{"formula": "Zr6RuIn", "sg": "R-3", "xc": "r2SCAN meta-GGA", "plasma energy [eV]": 2.98, "vF,rms [×10⁵ m/s]": 2.68, "λ × ρ0 [×10⁻¹⁶ Ω m²]": 16.3, "lowest Drude plasma frequency [eV]": 2.52, "Drude plasma energy (maximum over directions) [eV]": 3.18, "best-axis ρλ [×10⁻¹⁶ Ω m²]": 14.7}
{"formula": "NiRu3As4", "sg": "Pm", "xc": "r2SCAN meta-GGA", "plasma energy [eV]": 2.82, "vF,rms [×10⁵ m/s]": 3.88, "λ × ρ0 [×10⁻¹⁶ Ω m²]": 25.9, "lowest Drude plasma frequency [eV]": 2.11, "Drude plasma energy (maximum over directions) [eV]": 3.59, "best-axis ρλ [×10⁻¹⁶ Ω m²]": 14.8}
{"formula": "Y₆Se₃S₂", "sg": "C2/m", "xc": "r2SCAN meta-GGA", "plasma energy [eV]": 2.75, "vF,rms [×10⁵ m/s]": 4.02, "λ × ρ0 [×10⁻¹⁶ Ω m²]": 28.0, "lowest Drude plasma frequency [eV]": 2.23, "Drude plasma energy (maximum over directions) [eV]": 3.18, "best-axis ρλ [×10⁻¹⁶ Ω m²]": 22.5}
{"formula": "NbW₄Cr", "sg": "P4/mmm", "xc": "r2SCAN meta-GGA", "plasma energy [eV]": 6.58, "vF,rms [×10⁵ m/s]": 7.77, "λ × ρ0 [×10⁻¹⁶ Ω m²]": 9.29, "lowest Drude plasma frequency [eV]": 6.07, "Drude plasma energy (maximum over directions) [eV]": 6.82, "best-axis ρλ [×10⁻¹⁶ Ω m²]": 8.75}
{"formula": "Zr₃MoRh₂", "sg": "P4/mmm", "xc": "r2SCAN meta-GGA", "plasma energy [eV]": 4.29, "vF,rms [×10⁵ m/s]": 4.43, "λ × ρ0 [×10⁻¹⁶ Ω m²]": 12.9, "lowest Drude plasma frequency [eV]": 3.81, "Drude plasma energy (maximum over directions) [eV]": 4.50, "best-axis ρλ [×10⁻¹⁶ Ω m²]": 11.2}
{"formula": "Zr₃PtO", "sg": "Cmcm", "xc": "r2SCAN meta-GGA", "plasma energy [eV]": 3.23, "vF,rms [×10⁵ m/s]": 3.63, "λ × ρ0 [×10⁻¹⁶ Ω m²]": 17.9, "lowest Drude plasma frequency [eV]": 2.80, "Drude plasma energy (maximum over directions) [eV]": 3.84, "best-axis ρλ [×10⁻¹⁶ Ω m²]": 13.7}
{"formula": "YNi₃AuB", "sg": "P6/mmm", "xc": "r2SCAN meta-GGA", "plasma energy [eV]": 4.15, "vF,rms [×10⁵ m/s]": 4.61, "λ × ρ0 [×10⁻¹⁶ Ω m²]": 14.1, "lowest Drude plasma frequency [eV]": 3.75, "Drude plasma energy (maximum over directions) [eV]": 4.84, "best-axis ρλ [×10⁻¹⁶ Ω m²]": 11.9}
{"formula": "MoFeRh₂", "sg": "I4/mmm", "xc": "r2SCAN meta-GGA", "plasma energy [eV]": 5.94, "vF,rms [×10⁵ m/s]": 5.38, "λ × ρ0 [×10⁻¹⁶ Ω m²]": 8.04, "lowest Drude plasma frequency [eV]": 5.79, "Drude plasma energy (maximum over directions) [eV]": 6.02, "best-axis ρλ [×10⁻¹⁶ Ω m²]": 7.76}
{"formula": "CaLaPt₂P₂", "sg": "P3̄m1", "xc": "r2SCAN meta-GGA", "plasma energy [eV]": 3.95, "vF,rms [×10⁵ m/s]": 8.08, "λ × ρ0 [×10⁻¹⁶ Ω m²]": 25.9, "lowest Drude plasma frequency [eV]": 0.81, "Drude plasma energy (maximum over directions) [eV]": 4.80, "best-axis ρλ [×10⁻¹⁶ Ω m²]": 17.5}
{"formula": "NiAsTe4", "sg": "P2/m", "xc": "r2SCAN+rVV10", "plasma energy [eV]": 3.24, "vF,rms [×10⁵ m/s]": 4.21, "λ × ρ0 [×10⁻¹⁶ Ω m²]": 21.5, "lowest Drude plasma frequency [eV]": 3.07, "Drude plasma energy (maximum over directions) [eV]": 3.36, "best-axis ρλ [×10⁻¹⁶ Ω m²]": 20.0}
{"formula": "Y₆Si₂SbTe₃", "sg": "C2/m", "xc": "r2SCAN+rVV10", "plasma energy [eV]": 2.90, "vF,rms [×10⁵ m/s]": 6.61, "λ × ρ0 [×10⁻¹⁶ Ω m²]": 39.5, "lowest Drude plasma frequency [eV]": 2.55, "Drude plasma energy (maximum over directions) [eV]": 3.18, "best-axis ρλ [×10⁻¹⁶ Ω m²]": 33.8}
{"formula": "YAuBi₂", "sg": "P4/nmm", "xc": "r2SCAN+rVV10", "plasma energy [eV]": 4.66, "vF,rms [×10⁵ m/s]": 8.34, "λ × ρ0 [×10⁻¹⁶ Ω m²]": 21.1, "lowest Drude plasma frequency [eV]": 3.59, "Drude plasma energy (maximum over directions) [eV]": 5.11, "best-axis ρλ [×10⁻¹⁶ Ω m²]": 18.5}